When the reaction Ta(NH2)Cp(CO)2* → TaCp(CO)2* + NH2* on N-terminated ε-TaN(10-11) is calculated with harmonic transition-state theory on rev-vdW-DF2 (remark: this method missed its lab check on barriers; further bonds break past the saddle), the base-10 logarithm of the forward reaction rate constant in s⁻¹ at 200 °C is 8.2, the base-10 logarithm of the forward reaction rate constant in s⁻¹ at 300 °C is 9.0 and the base-10 logarithm of the forward reaction rate constant in s⁻¹ at 400 °C is 9.6.
When H atom transfer from adsorbed C₂H₅ to the Al-terminated Ni₂Al₃(101̄1) surface, leaving CH₃CH* is calculated with harmonic transition-state theory on r2SCAN+rVV10//rev-vdW-DF2 (remark: the same calculation in rev-vdW-DF2 missed its lab check on barriers), the base-10 logarithm of the forward reaction rate constant in s⁻¹ at 200 °C is -2.6, the base-10 logarithm of the forward reaction rate constant in s⁻¹ at 300 °C is 0.0, the base-10 logarithm of the forward reaction rate constant in s⁻¹ at 400 °C is 1.9 and the log10 of the reverse rate constant in s⁻¹ at 300 °C, per site at unit coverages is 0.0.
We ran harmonic transition-state theory on RPBE//rev-vdW-DF2 on Ni(CH₂CHCH₂)₂(ads) → Ni(CH₂CHCH₂)(CH₂CCH₂)(ads) + H(ads) on Si-terminated NiSi₂(111), N(CH₃)₂-precovered at 2.6 nm⁻² (periodic surface cell of 1.15 square nanometres) (remark: the barrier may be too low, as DFT didn't follow the whole path; may be too fast, as any rise to the separated fragments isn't counted; the reactant is unbound in this method, so this means little) and found that its base-10 logarithm of the forward reaction rate constant in s⁻¹ at 200 °C is -0.3, its base-10 logarithm of the forward reaction rate constant in s⁻¹ at 300 °C is 2.3 and its base-10 logarithm of the forward reaction rate constant in s⁻¹ at 400 °C is 4.0.
We ran harmonic transition-state theory on optB88-vdW//rev-vdW-DF2 on the reaction CH3CO* → CH3C* + O* on Rh(100) (remark: the same calculation in rev-vdW-DF2 missed its lab check on barriers) and found that its base-10 logarithm of the forward reaction rate constant in s⁻¹ at 200 °C is 3.4, its base-10 logarithm of the forward reaction rate constant in s⁻¹ at 300 °C is 5.1, its base-10 logarithm of the forward reaction rate constant in s⁻¹ at 400 °C is 6.3 and its log10 of the reverse rate constant in s⁻¹ at 300 °C, per site at unit coverages is 3.4.
We ran harmonic transition-state theory on rev-vdW-DF2 on the reaction Ti(N(CH3)2)3(Cp)* → Ti(N(CH3)2)3* + (Cp)* on Si-terminated C54-TiSi2(111) precovered with 2.8 (Cp) per nm² (1.82 nm² cell) (remark: this method missed its lab check on clean surfaces' barriers; may be too fast, as any rise to the separated fragments isn't counted) and found that its base-10 logarithm of the forward reaction rate constant in s⁻¹ at 200 °C is -18.1, its base-10 logarithm of the forward reaction rate constant in s⁻¹ at 300 °C is -13.0, its base-10 logarithm of the forward reaction rate constant in s⁻¹ at 400 °C is -9.4 and its log10 of the reactive uptake coefficient at 300 °C, excluding site blocking by the layer is -25.5.
When bond scission AlH(CH₃)₂* → Al(CH₃)₂* + H* on Al/Ni-terminated NiAl(110) bearing 2.4 coadsorbed dimethylaminopropoxide (dmap) per nm² (1.64 nm² cell, dmap: 1-dimethylamino-2-propoxide) is calculated with harmonic transition-state theory on rev-vdW-DF2 (remark: this method missed its lab check on clean surfaces' barriers; the layer rearranges into a higher form than its reference, and a lower one may exist; an adsorbed state may be short-lived; the layer has a lower arrangement that the search missed; only an estimate, as no saddle converged), the base-10 logarithm of the forward reaction rate constant in s⁻¹ at 200 °C is 13.0, the base-10 logarithm of the forward reaction rate constant in s⁻¹ at 300 °C is 13.1 and the base-10 logarithm of the forward reaction rate constant in s⁻¹ at 400 °C is 12.9.
We ran harmonic transition-state theory on RPBE//rev-vdW-DF2 on the reaction Al(CH3CH(CH2)CH3)Cl* → AlCl* + CH3CH(CH2)CH3* on Al/Ru-terminated RuAl(110) and found that its base-10 logarithm of the forward reaction rate constant in s⁻¹ at 200 °C is 9.0, its base-10 logarithm of the forward reaction rate constant in s⁻¹ at 300 °C is 9.6, its base-10 logarithm of the forward reaction rate constant in s⁻¹ at 400 °C is 10.0 and its log10 of the reverse rate constant in s⁻¹ at 300 °C, per site at unit coverages is 8.3.
When the dissociation of adsorbed Si₃H₈ into adsorbed SiH₃SiH₂SiH₂ and adsorbed H on the Si-terminated (011) surface of PtSi (b < a < c setting) precovered with 5.1 F per nm² (periodic surface cell of 1.58 square nanometres) is calculated with harmonic transition-state theory on optB88-vdW//rev-vdW-DF2 (remark: the same calculation in rev-vdW-DF2 missed its lab check on clean surfaces' barriers; it may split as it lands), the base-10 logarithm of the forward reaction rate constant in s⁻¹ at 200 °C is 7.1, the base-10 logarithm of the forward reaction rate constant in s⁻¹ at 300 °C is 8.0 and the base-10 logarithm of the forward reaction rate constant in s⁻¹ at 400 °C is 8.5.
When the reaction cyclo[C(CH)CHCHCHCH]* → cyclo[C(C)CHCHCHCH]* + H* on Si-terminated HfSi(210) (axes b < c < a) is calculated with harmonic transition-state theory on rev-vdW-DF2 (remark: this method missed its lab check on barriers), the base-10 logarithm of the forward reaction rate constant in s⁻¹ at 200 °C is 5.8, the base-10 logarithm of the forward reaction rate constant in s⁻¹ at 300 °C is 7.0, the base-10 logarithm of the forward reaction rate constant in s⁻¹ at 400 °C is 8.0 and the log10 of the reverse rate constant in s⁻¹ at 300 °C, per site at unit coverages is 8.3.
We ran harmonic transition-state theory on optB88-vdW//rev-vdW-DF2 on the reaction H2* + I* → HI* + H* on Al-terminated D023-ZrAl3(110) (remark: the same calculation in rev-vdW-DF2 missed its lab check on barriers) and found that its base-10 logarithm of the per-site forward rate constant in s⁻¹ at 200 °C and unit coverages is -5.9, its base-10 logarithm of the per-site forward rate constant in s⁻¹ at 300 °C and unit coverages is -3.1, its base-10 logarithm of the per-site forward rate constant in s⁻¹ at 400 °C and unit coverages is -1.2 and its log10 of the reverse rate constant in s⁻¹ at 300 °C, per site at unit coverages is 11.4.
When the reaction Zn(C2H5)2Cl* → Zn(C2H5)2* + Cl* on W(110) is calculated with harmonic transition-state theory on r2SCAN+rVV10//rev-vdW-DF2 (remark: the same calculation in rev-vdW-DF2 missed its lab check on barriers; a bond is so stretched that an adsorbate may be little more than its pieces; no saddle, as the path falls straight to the products), the base-10 logarithm of the forward reaction rate constant in s⁻¹ at 200 °C is 12.5, the base-10 logarithm of the forward reaction rate constant in s⁻¹ at 300 °C is 12.4 and the base-10 logarithm of the forward reaction rate constant in s⁻¹ at 400 °C is 12.4.
When *SiClI → *SiI + *Cl on the Co/Si-terminated CoSi₂(110) facet is calculated with harmonic transition-state theory on r2SCAN+rVV10//rev-vdW-DF2 (remark: the same calculation in rev-vdW-DF2 missed its lab check on barriers; the barrier may be too low, as DFT didn't follow the whole path), the base-10 logarithm of the forward reaction rate constant in s⁻¹ at 200 °C is 6.5, the base-10 logarithm of the forward reaction rate constant in s⁻¹ at 300 °C is 7.6, the base-10 logarithm of the forward reaction rate constant in s⁻¹ at 400 °C is 8.3 and the log10 of the reverse rate constant in s⁻¹ at 300 °C, per site at unit coverages is 3.5.
When the loss of one H atom from adsorbed HCOOH to the Mo(321) surface, leaving COOH* and H*, at a chlorine precoverage of 7.2 atoms per nm² (periodic surface cell of 1.11 square nanometres) is calculated with harmonic transition-state theory on RPBE//rev-vdW-DF2 (remark: the layer rearranges into a higher form than its reference, and a lower one may exist; the barrier may be too high, as the path starts above the reactants' lowest state; the reactant is unbound in this method, so this means little), the base-10 logarithm of the forward reaction rate constant in s⁻¹ at 200 °C is 10.0, the base-10 logarithm of the forward reaction rate constant in s⁻¹ at 300 °C is 10.5 and the base-10 logarithm of the forward reaction rate constant in s⁻¹ at 400 °C is 10.8.
We ran harmonic transition-state theory on optB88-vdW//rev-vdW-DF2 on AlHCl₂* → AlCl₂* + H* on η2-CuAl(001) (Al/Cu-terminated, axis convention b < c < a) (remark: the same calculation in rev-vdW-DF2 missed its lab check on barriers) and found that its base-10 logarithm of the forward reaction rate constant in s⁻¹ at 200 °C is 4.4, its base-10 logarithm of the forward reaction rate constant in s⁻¹ at 300 °C is 5.9, its base-10 logarithm of the forward reaction rate constant in s⁻¹ at 400 °C is 7.0, its log10 of the reverse rate constant in s⁻¹ at 300 °C, per site at unit coverages is 8.1 and its log10 of the reactive sticking probability at 300 °C is 0.0.
When the reaction Mo((CH3)3CN)2(N(CH3)2)2* → Mo((CH3)3CN)(N(CH3)2)2* + (CH3)3CN* on Si-terminated tetragonal MoSi2(112) precovered with 3.6 I per nm² (periodic surface cell of 1.65 square nanometres) is calculated with harmonic transition-state theory on RPBE//rev-vdW-DF2 (remark: the surface itself rearranges; may be too fast, as any rise to the separated fragments isn't counted; the reactant is unbound in this method, so this means little), the base-10 logarithm of the forward reaction rate constant in s⁻¹ at 200 °C is -18.4, the base-10 logarithm of the forward reaction rate constant in s⁻¹ at 300 °C is -12.9 and the base-10 logarithm of the forward reaction rate constant in s⁻¹ at 400 °C is -9.1.
We ran harmonic transition-state theory on optB88-vdW//rev-vdW-DF2 on dissociation of adsorbed Si₂H₆ into 2 adsorbed SiH₃ on the Si-terminated TaSi₂(101̄2) surface precovered with 11.8 Si per nm² (periodic surface cell of 1.53 square nanometres) (remark: the same calculation in rev-vdW-DF2 missed its lab check on clean surfaces' barriers) and found that its base-10 logarithm of the forward reaction rate constant in s⁻¹ at 200 °C is 0.1, its base-10 logarithm of the forward reaction rate constant in s⁻¹ at 300 °C is 2.1, its base-10 logarithm of the forward reaction rate constant in s⁻¹ at 400 °C is 3.5, its log10 of the reverse rate constant in s⁻¹ at 300 °C, per site at unit coverages is -9.2 and its log10 of the reactive sticking probability at 300 °C is -8.7.
We ran harmonic transition-state theory on r2SCAN+rVV10//rev-vdW-DF2 on the dissociation of adsorbed SiI₃N(C(CH₃)(NCH(CH₃)₂))(CH(CH₃)₂) into adsorbed iPr-amd and adsorbed SiI₃ on the Ni/Si-terminated NiSi(010) surface (axes b < a < c) (iPr-amd: N,N'-diisopropylacetamidinate) (remark: the same calculation in rev-vdW-DF2 missed its lab check on barriers; the surface itself rearranges; a lower, chelated state may have been missed; a lower path, on which other bonds change too, may exist; only an estimate, as no saddle converged; further bonds break past the saddle) and found that its base-10 logarithm of the forward reaction rate constant in s⁻¹ at 200 °C is 6.6, its base-10 logarithm of the forward reaction rate constant in s⁻¹ at 300 °C is 7.6 and its base-10 logarithm of the forward reaction rate constant in s⁻¹ at 400 °C is 8.2.
We ran harmonic transition-state theory on RPBE//rev-vdW-DF2 on the reaction CCHCH2CHCCHCHC* → CCHCHCHCCHCHC* + H* on Pt(111) and found that its base-10 logarithm of the forward reaction rate constant in s⁻¹ at 200 °C is 2.5, its base-10 logarithm of the forward reaction rate constant in s⁻¹ at 300 °C is 4.4, its base-10 logarithm of the forward reaction rate constant in s⁻¹ at 400 °C is 5.7 and its log10 of the reverse rate constant in s⁻¹ at 300 °C, per site at unit coverages is 5.2.
We ran harmonic transition-state theory on RPBE//rev-vdW-DF2 on scission of surface-bound SiH₂OCH(CH₃)₂ into surface-bound CH₃CH(CH₃)O and SiH₂ on the Si/Ti termination of Ti₅Si₃(0001) (remark: the program warned about an electronic state; the barrier may be too low, as DFT didn't follow the whole path) and found that its base-10 logarithm of the forward reaction rate constant in s⁻¹ at 200 °C is 9.0, its base-10 logarithm of the forward reaction rate constant in s⁻¹ at 300 °C is 9.8, its base-10 logarithm of the forward reaction rate constant in s⁻¹ at 400 °C is 10.3 and its log10 of the reverse rate constant in s⁻¹ at 300 °C, per site at unit coverages is 5.3.
We ran harmonic transition-state theory on r2SCAN+rVV10//rev-vdW-DF2 on the reaction Ru(Me-amd)2(CO)2* → Ru(Me-amd)(CO)2* + Me-amd* on Ru(10-15) precovered with 11.8 H per nm² (1.69 nm² cell, Me-amd: N,N'-dimethylacetamidinate) (remark: the same calculation in rev-vdW-DF2 missed its lab check on clean surfaces' barriers; an adsorbed state may be short-lived; the barrier may be far too high, as the path may not begin at the reactant's lowest pose; the saddle has no imaginary mode on a rigid slab; may be too fast, as any rise to the separated fragments isn't counted) and found that its base-10 logarithm of the forward reaction rate constant in s⁻¹ at 200 °C is 6.4, its base-10 logarithm of the forward reaction rate constant in s⁻¹ at 300 °C is 7.6 and its base-10 logarithm of the forward reaction rate constant in s⁻¹ at 400 °C is 8.5.
We ran harmonic transition-state theory on optB88-vdW//rev-vdW-DF2 on the reaction chd* → cyclo[CH2CHCHCHCHCH]* + H* on Ir(111) precovered with 1.9 (Cp) per nm² (1.61 nm² cell, chd: 1,3-cyclohexadiene) (remark: the same calculation in rev-vdW-DF2 missed its lab check on clean surfaces' barriers; the layer has a lower arrangement that the search missed; may be too fast, as any rise to the separated fragments isn't counted) and found that its base-10 logarithm of the forward reaction rate constant in s⁻¹ at 200 °C is 6.4, its base-10 logarithm of the forward reaction rate constant in s⁻¹ at 300 °C is 7.6 and its base-10 logarithm of the forward reaction rate constant in s⁻¹ at 400 °C is 8.4.
We ran harmonic transition-state theory on RPBE//rev-vdW-DF2 on the step in which adsorbed NH₃ and adsorbed Br react to give adsorbed NH₂ and adsorbed HBr on Hf/N-terminated HfN(100) (remark: freeing the products takes more than this barrier; only an estimate, as no saddle converged; a reactant or product has no intact minimum) and found that its base-10 logarithm of the per-site forward rate constant in s⁻¹ at 200 °C and unit coverages is -10.2, its base-10 logarithm of the per-site forward rate constant in s⁻¹ at 300 °C and unit coverages is -6.4 and its base-10 logarithm of the per-site forward rate constant in s⁻¹ at 400 °C and unit coverages is -3.7.
When the splitting of surface-bound MoO₂Br₂ into adsorbed MoO₂Br and one bromine adatom on the silicon-terminated (110) face of Mo₃Si precovered with 14.8 hydrogen atoms per square nanometer (periodic surface cell of 1.35 square nanometres) is calculated with harmonic transition-state theory on r2SCAN+rVV10//rev-vdW-DF2 (remark: the same calculation in rev-vdW-DF2 missed its lab check on clean surfaces' barriers; the layer rearranges into a higher form than its reference, and a lower one may exist; the barrier may be too high, as the path starts above the reactants' lowest state; may be too fast, as any rise to the separated fragments isn't counted), the base-10 logarithm of the forward reaction rate constant in s⁻¹ at 200 °C is -2.1, the base-10 logarithm of the forward reaction rate constant in s⁻¹ at 300 °C is 0.6 and the base-10 logarithm of the forward reaction rate constant in s⁻¹ at 400 °C is 2.4.
We ran harmonic transition-state theory on rev-vdW-DF2 on the reaction TiCpCl3* → Ti(cyclo[CCHCHCHCH])Cl3* + H* on Al-terminated γ-TiAl(110) precovered with 3.7 CH3CH(CH2)CH3 per nm² (1.37 nm² cell) (remark: this method missed its lab check on clean surfaces' barriers; the surface itself rearranges; the layer rearranges into a higher form than its reference, and a lower one may exist; may include a further rebuilding of the surface; may be too fast, as any rise to the separated fragments isn't counted) and found that its base-10 logarithm of the forward reaction rate constant in s⁻¹ at 200 °C is -5.8, its base-10 logarithm of the forward reaction rate constant in s⁻¹ at 300 °C is -2.8, its base-10 logarithm of the forward reaction rate constant in s⁻¹ at 400 °C is -0.6 and its log10 of the reactive uptake coefficient at 300 °C, excluding site blocking by the layer is -15.9.
When the reaction CHCHC* → CHCC* + H* on Si-terminated ZrSi₂(021) (axes c < a < b) is calculated with harmonic transition-state theory on RPBE//rev-vdW-DF2 (remark: a much lower path may exist), the base-10 logarithm of the forward reaction rate constant in s⁻¹ at 200 °C is -1.9, the base-10 logarithm of the forward reaction rate constant in s⁻¹ at 300 °C is 0.8, the base-10 logarithm of the forward reaction rate constant in s⁻¹ at 400 °C is 2.7 and the log10 of the reverse rate constant in s⁻¹ at 300 °C, per site at unit coverages is 1.9.
When the reaction Ti(C6H6)2* → Ti(cyclo[CCHCHCHCHCH])(C6H6)* + H* on N/Ti-terminated TiN(100) is calculated with harmonic transition-state theory on r2SCAN+rVV10//rev-vdW-DF2 (remark: the same calculation in rev-vdW-DF2 missed its lab check on barriers; the barrier may be too low, as DFT didn't follow the whole path), the base-10 logarithm of the forward reaction rate constant in s⁻¹ at 200 °C is 3.7, the base-10 logarithm of the forward reaction rate constant in s⁻¹ at 300 °C is 5.3, the base-10 logarithm of the forward reaction rate constant in s⁻¹ at 400 °C is 6.4, the log10 of the reverse rate constant in s⁻¹ at 300 °C, per site at unit coverages is 3.3 and the log10 of the reactive sticking probability at 300 °C is -1.9.
When the reaction SiCl(CH3)3* → SiCl(CH3)2* + CH3* on Ni(111) is calculated with harmonic transition-state theory on r2SCAN+rVV10//rev-vdW-DF2 (remark: the same calculation in rev-vdW-DF2 missed its lab check on barriers; a lower path, on which other bonds change too, may exist), the base-10 logarithm of the forward reaction rate constant in s⁻¹ at 200 °C is -3.3, the base-10 logarithm of the forward reaction rate constant in s⁻¹ at 300 °C is -0.7, the base-10 logarithm of the forward reaction rate constant in s⁻¹ at 400 °C is 1.0, the log10 of the reverse rate constant in s⁻¹ at 300 °C, per site at unit coverages is -6.2 and the log10 of the reactive sticking probability at 300 °C is -10.9.
When the (hexafluoroacetylacetonato)(1,5-cyclooctadiene) Cu H-loss step Cu(hfac)(cod)* → Cu(cyclo[CH₂CH₂CHCHCH₂CHCHCH])(hfac)* + H* on Al-terminated θ-CuAl₂(001) precovered with 3.8 CH₃ per nm² (1.83 nm² cell, cod: 1,5-cyclooctadiene, hfac: hexafluoroacetylacetonate) is calculated with harmonic transition-state theory on rev-vdW-DF2 (remark: this method missed its lab check on clean surfaces' barriers; the surface itself rearranges; a bond is so stretched that an adsorbate may be little more than its pieces; an adsorbed state may be short-lived; it may split as it lands; the search may have missed a lower arrangement of the layer; may be too fast, as any rise to the separated fragments isn't counted), the base-10 logarithm of the forward reaction rate constant in s⁻¹ at 200 °C is -4.3, the base-10 logarithm of the forward reaction rate constant in s⁻¹ at 300 °C is -1.2 and the base-10 logarithm of the forward reaction rate constant in s⁻¹ at 400 °C is 1.0.
We ran harmonic transition-state theory on rev-vdW-DF2 on Mo(NH₂)(PF₃)₂(ad) → Mo(NH)(PF₃)₂(ad) + H(ad) on β-Mo₂N(001) (Mo/N-terminated) (remark: this method missed its lab check on barriers) and found that its base-10 logarithm of the forward reaction rate constant in s⁻¹ at 200 °C is 2.3, its base-10 logarithm of the forward reaction rate constant in s⁻¹ at 300 °C is 4.4, its base-10 logarithm of the forward reaction rate constant in s⁻¹ at 400 °C is 5.8 and its log10 of the reverse rate constant in s⁻¹ at 300 °C, per site at unit coverages is 2.5.